Computed values

alpha-quartz SiO2 (P3_221), N_O–F_i complex, charge -1, spin 1/2, about C1 symmetry, nucleus: O with 2 Si at 1.59 to 1.72 Å, 2.5 Å from the atom with the most spin by DD-PBE0 on HSE06 geometries -> isotropic ¹⁷O hyperfine coupling a -11.2 MHz, axial ¹⁷O hyperfine coupling b (A∥ = a + 2b) -3.32 MHz, quadrupole coupling eQVzz/h of ¹⁷O -5.18 MHz, net spin on the atom (in its Voronoi cell) 0.017 electrons